- La2CoCu (No. 11): r2SCAN meta-GGA shear modulus of elasticity 12.7 GPa, Young's modulus of elasticity 34.8 GPa, Poisson's ratio (μ) 0.36, ρ_calc 7.01 g/cm³, modulus of hydrostatic compression 42.1 GPa, universal anisotropy factor AU 1.2
- La3Pd3Al8 (No. 71): r2SCAN meta-GGA shear modulus of elasticity 52.4 GPa, Young's modulus of elasticity 131 GPa, Poisson's ratio (μ) 0.25, ρ_calc 5.57 g/cm³, modulus of hydrostatic compression 85.1 GPa, universal anisotropy factor AU 0.28